First-principles data

LuScZrWRu4 (space group R3m) by r2SCAN meta-GGA → mean atomic volume 16.5 Å³ per atom
Tl2TiF6 (space group C2/m) by r2SCAN meta-GGA → formation energy -2.98 eV per atom